compound, symmetry, system, method, remark, result
Ru3CuAl2, No. 164, "(11-20) surface, thickness t = 6.3 Å", HISS, doubtful: it includes the strain energy of another functional's geometry, surface formation energy 2.42 J/m2
BaSbAs2, C2/m, "In substituting for Sb, 1 in 8", DFT (r2SCAN), -, substitution energy E_sub 0.47 eV
HfSi2, No. 15, "Al on the Hf site, substitution level 1/10", DFT (r2SCAN), -, substitution energy E_sub 3.77 eV
Ti2Hf2MoC5, R-3m, "Zr substituting for Hf, 1 in 8", vdW-DF3-opt1, doubtful: it includes the strain energy of another functional's geometry, substitution energy E_sub 0.23 eV
NiCo2Te4, I41/amd, -, AM05, -, DOS within ~0.4 eV of EF 0.530 states/eV per atom
CrB-type NiB, -, "Ge on the Ni site, substitution level 1/12", vdW-DF3-opt2, -, DOS within ~0.4 eV of EF 0.426 states/eV per atom
CaRhSiN, No. 129, -, MACE-MPA-0 (machine-learned potential), -, compression modulus 109 GPa
MgPdGa, I4mm, "(100) surface, 8.1 Å film", DFT (r2SCAN), -, electron work function 3.83 eV